DFT results

Crystal, Space group, System, Functional, Remark, Result
Co(acac)3 adsorbed on Si-terminated CoSi2(111), -, acac: acetylacetonate, optB88-vdW//rev-vdW-DF2, the same calculation in rev-vdW-DF2 missed its lab check on binding energies, harmonic free energy of adsorption at 10 Pa and 200 °C 0.58 eV; harmonic free energy of adsorption at 10 Pa and 300 °C 0.93 eV; harmonic free energy of adsorption at 10 Pa and 400 °C 1.28 eV
AlZr, Cmcm, Zr-rich by 0.2 at.%, RPBE + transition-state theory with r2SCAN vibrations, the same calculation in r2SCAN missed its lab check on diffusion in compounds; a lower path may exist, "diffusion activation energy Q of Zr along [100] for net transport, not tracer diffusion, at 300 °C 2.67 eV; base-10 logarithm of the net-transport diffusion coefficient of zirconium along [100], as distinct from its tracer value, in cm²/s at 100 °C -40.1; base-10 logarithm of the net-transport diffusion coefficient of zirconium along [100], as distinct from its tracer value, in cm²/s at 300 °C -27.6; base-10 logarithm of the net-transport diffusion coefficient of zirconium along [100], as distinct from its tracer value, in cm²/s at 400 °C -24.1"
anosovite-type Ta3N5, -, "boron atom occupying a nitrogen lattice site (BN), Wyckoff position 4c, coordinated by 4 Ta at 2.14 Å on average, μ_B = -1.73 eV and μ_N = -1.02 eV referenced to the elemental phases", r2SCAN with HSE06 band edges, not checked against measurements, formation energy at the VBM for charge state +5 -4.73 eV; formation energy at the VBM for charge state +3 -1.25 eV; formation energy at the VBM for charge state +2 0.39 eV; formation energy at the VBM for charge state +1 2.58 eV; formation energy at the VBM for charge state -1 7.37 eV; formation energy at the VBM for charge state -2 8.57 eV
gaseous FeH2(CO)2, -, name: dicarbonyldihydridoiron, r2SCAN-D4//ωB97X-D3(BJ), not checked against measurements, IE_v 9.23 eV; adiabatic ionization energy (AIE) including structural rearrangement of the cation 7.15 eV; VEA 1.49 eV; electron affinity E(optimized neutral) − E(optimized anion) 2.14 eV; vertical detachment energy of the anion 2.69 eV
amorphous InGaZnO4 of low density (5.24 g/cm³), -, "O atom (bonded to 1 In, 2 Ga and 1 Zn at 1.90 to 2.27 Å), defect-free, quenched sample 6", LAK on r2SCAN geometries, such values missed their lab check; a learned potential made the glass, ¹⁷O quadrupolar coupling constant C_Q -3.18 MHz
Al(C2H5)2(acac) adsorbed on Al/Sc-terminated Al3Sc(111), -, acac: acetylacetonate, RPBE//rev-vdW-DF2, the same calculation in rev-vdW-DF2 missed its lab check, "energy of adsorption (negative = exothermic) 0.81 eV; E_form using solid Al and CH4, H2O and H2 gases as references 8.53 eV"
Sr2Bi3, Pnna, "r2SCAN structure, axes c < b < a", HSE06 hybrid DFT, "without dispersion, so weakly bound layers or chains may lie too far apart", vF (Fermi-surface average) 7.71 ×10⁵ m/s
the gas-phase reaction Cu(iPr-amd) → Cu(CH3) + CH3CH(CH3)NC(CH3)NCHCH3, -, "iPr-amd: N,N'-diisopropylacetamidinate", r2SCAN+rVV10//PBE0-D3(BJ), the same calculation in ωB97M-V missed its lab check on main-group barriers; the saddle lies below the separated products, activation enthalpy of an individual reaction step at 298 K 54.2 kJ/mol
wurtzite ZnO doped with 4.17% Sr on the cation sites, -, "zero stress, single Zn46Sr2O48 SQS, homogeneous polarization switching via the nonpolar h-BN-like phase", GGA-PBEsol, the same calculation in r2SCAN+rVV10 missed its lab check; real films switch at far lower fields, "theoretical intrinsic coercivity from the steepest slope of the polarization-reversal path, forward 19.4 MV/cm; intrinsic coercive field for backward switching, from the steepest slope of the energy path 19.2 MV/cm"
the Σ53 (950)[001] symmetric tilt grain boundary in bcc Ta, -, -, LAK + Landauer transport, the same calculation in r2SCAN missed its lab check; may depend on the cell's size, specific resistance 0.745 fΩ m²; average reflection probability R 55.3 %; Landauer conductance divided by cross-sectional area 0.7421 ×10¹⁵ S/m²
amorphous Ga2O3, -, "Ga atom (neighbours O at 1.89, 1.99, 2.01 and 2.02 Å; nearest metal Ga at 3.10 Å; 2.43 Å from the defect) with the most spin in its sphere at an O vacancy holding two H (charge +1; as one H on metal and a hydroxyl; the missing O was bonded to 3 Ga; nearest metals Ga at 1.9 Å, Ga at 1.9 Å, Ga at 2.5 Å, Ga at 3.3 Å and Ga at 3.5 Å)", HSE06 on r2SCAN geometries, a learned potential made the glass; this form is never the stable one in HSE06, spin-up minus spin-down s-electron count in the atomic PAW sphere 0.201 electrons; p-projected spin density integrated over the atomic PAW sphere 0.096 electrons; d spin density integrated over the atom's PAW sphere 0.011 electrons
aqueous cleavage of the Si-N bond of Si(NH2)2(OH)-NHSiH3 (a cluster model of silicon nitride) by water (helped by NH4⁺), -, "associative attack at 1 molar etchant, with 3 more water molecules included explicitly", ωB97M-V/SMD//B3LYP-D4, this method missed its lab check; ωB97M-V's Si-N barriers are far below those from measured etch rates, gas-phase electronic energy component of the Gibbs free energy of activation at 25 °C -60.6 kJ/mol; implicit solvation contribution to the free energy barrier at 25 °C 46.7 kJ/mol; zero-point energy contribution to the Gibbs free energy of activation at 25 °C 8.3 kJ/mol; thermal enthalpy term ΔH‡_therm of the Gibbs energy of activation at 25 °C 1.1 kJ/mol; contribution of the entropy of activation to ΔG‡ at 25 °C (−TΔS‡) 48.1 kJ/mol
gas-phase ion-pair formation e⁻ + BH2(NEtMe) → BH2⁻ + NEtMe⁺ (rearranged) + e⁻, -, -, ωB97M-V//ωB97X-D3(BJ), not checked against measurements; a ground state's spin is unsure, thermochemical reaction threshold ΔE(0 K) 10.57 eV
gas-phase reaction C6H5NH2 + SiH(NH2)3 → H2 + Si(NH2)3(NHC6H5), -, second reactant: a molecular model of a hydride on nitride; surface modeled: silicon nitride, transition-state theory with Eckart tunneling on PBE0-D3(BJ)//ωB97X-D3(BJ), not checked against measurements, log₁₀ of the second-order rate constant (cm³ molecule⁻¹ s⁻¹) in the infinite-pressure limit at 100 °C -33.4; log₁₀ of the second-order rate constant (cm³ molecule⁻¹ s⁻¹) in the infinite-pressure limit at 200 °C -29.9; log₁₀ of the second-order rate constant (cm³ molecule⁻¹ s⁻¹) in the infinite-pressure limit at 300 °C -27.5; log₁₀ of the second-order rate constant (cm³ molecule⁻¹ s⁻¹) in the infinite-pressure limit at 400 °C -25.8
Cr diffusing along the Σ7 (321) grain boundary with symmetric tilt about [-111] in face-centred cubic Au, -, -, r2SCAN meta-GGA, this method missed its lab check; may depend on the cell's width, diffusion barrier of the Cr_AuV_Au pair along [1-45] 0.61 eV; Em of the Cr interstitial/interstitialcy along [-111] 0.59 eV; Em of the Cr interstitial/interstitialcy along [1-45] 0.59 eV
amorphous ternary oxide containing indium and zinc in a mole ratio of 1 to 3, -, "O atom (bonded to 4 Zn; 2.81 Å from the defect) at an O vacancy (charge 0; the missing O was bonded to 1 In and 3 Zn; nearest metals Zn at 1.7 Å, In at 1.9 Å, Zn at 1.9 Å, Zn at 2.2 Å and Zn at 3.0 Å)", r2SCAN meta-GGA, not checked against measurements; a learned potential made the glass; it may ionize in a larger cell; with the core hole its sign may differ, initial-state O 1s core-level binding energy shift relative to the O average in the defect-free film -0.18 eV; defect-induced initial-state shift in the O 1s binding energy of the same atom 0.02 eV